First-principles data

At the WC level, SnHf3S8 (P2) (remark: doubtful: it includes the strain energy of another functional's geometry) shows a mixing enthalpy with respect to Pbcn SnS2 and Pbcn HfS2 of 4.751 meV/atom. At the r2SCAN level, Al6Si5 (R-3c) (under biaxial strain of -1.6% in the (0001) plane) shows a volume per atom of 18.8 A^3/atom. According to HISS, rock-salt SnTe (-1.5% [001] uniaxial strain) has a theoretical direct band gap of 0.284 eV. In the lab, unstrained SnTe (Fm-3m) shows a band gap of 0.18 eV. According to EV93, ordered CsBeBr2.5Cl0.5 (Cm) has a mean clamped-ion dielectric constant of 2.719 and a long-wavelength refractive index n∞ averaged over polarisation directions of 1.649. At the PET-OMAD-S (machine-learned potential) level, BaGeS2 (Pm) (remark: without LO-TO splitting) shows a highest-frequency Γ mode without LO–TO splitting of 341 cm-1. At the WC level, ZnSrO2 (R-3m) shows a hole conductivity effective mass (directional harmonic mean) of 1.370 mₑ. At the EAM (force field) level, Au5Al (Cmmm) shows a volume per atom of 17.0 A^3/atom. According to HSE06, AuHf4C2P (P-6m2) has a density of states within about 0.2 eV of the Fermi energy of 0.340 states/eV per atom. At the MACE-MPA-0+D3(BJ) (machine-learned potential) level, ordered Cd0.25Hg0.25Zn0.5Te0.75Se0.25 (Cm) shows a Voigt–Reuss–Hill shear modulus of 14.80 GPa, a Hill-averaged Young's modulus of 40.13 GPa, a max. Γ phonon freq. (computed cell) of 188.2 cm-1, a mixing enthalpy with respect to P-42m CdHgZn2Se4 and P-42m CdHgZn2Te4 of 9.793 meV/atom, a Poisson's ratio (Hill) of 0.356 and an aggregate compressional wave velocity VP of 3.263 km/s. According to HSE06, ordered Sr0.5Ca0.5Cu (Amm2) has a density of states within about 0.2 eV of the Fermi energy of 0.444 states/eV per atom and a mean Fermi velocity ⟨vF⟩ of 5.906 10⁵ m/s. According to OFR2, AuPt2Ba3As3 (R32) has a theoretical E_gap of 0.00 eV. At the PET-OMAD-S (machine-learned potential) level, ScYAuAg (F-43m) shows an aggregate compressional wave velocity VP of 3.702 km/s, a shear sound speed (polycrystalline) of 1.656 km/s and a Debye characteristic temperature from elastic data of 202.2 K. At the HSE12 level, BaMg4Pb2Si (P4/mmm) shows a lowest optical-branch frequency at the BZ center (negative for an imaginary mode) of 35.70 cm-1. According to HSE06, ZrCo3B (Pm-3m) has a bulk modulus B of 239 GPa. According to r2SCAN, SnPb7S8 (P4/mmm) has a unit-cell parameter a of 5.961 Å, a length of lattice vector c of 11.92 Å, a ρ_calc of 7.155 g/cm^3 and a mean nearest-neighbor separation of 2.965 Å. At the r2SCAN level, ordered Cs0.5Rb0.5KAuSb (Pm) (under biaxial strain of -0.5% in the (001) plane) shows a volume per atom of 37.3 A^3/atom. According to SevenNet-l3i5 (machine-learned potential), ordered HgS0.2Se0.2Te0.6 (R3m) has an enthalpy of formation of -0.15 eV atom⁻¹. According to r2SCAN, Al4CdP4S (R3m) has a volume per atom of 21.3 A^3/atom. According to HSE12, CV2 (P-3m1) (+1% [0001] uniaxial strain) has a theoretical E_gap of 0.00 eV. When unstrained VC0.5 (alloy, orthorhombic, Pbcn) is measured, the band gap is 0 eV (a metal, no gap). At the rev-vdW-DF2 level, TiHfOS (P63mc) shows a density of states within about 0.2 eV of the Fermi energy of 0.465 states/eV per atom. According to r2SCAN, Cs3Na3P2 (R-3m) has a volume per atom of 38.7 A^3/atom. At the PET-MAD-S 1.6 (machine-learned potential) level, CdZn3SeTe3 (Amm2) shows a volume per atom of 28.6 A^3/atom. At the r2SCAN level, Ta3ZrGe2 (Fmm2) shows a density of states within about 0.2 eV of the Fermi energy of 0.527 states/eV per atom, a ħω_p (directional average) of 3.621 eV and a direction-averaged ρλ of 16.52 10⁻¹⁶ Ω m². At the optB88-vdW level, post-aragonite SrCO3 (remark: doubtful) shows a me* of 2.71 mₑ.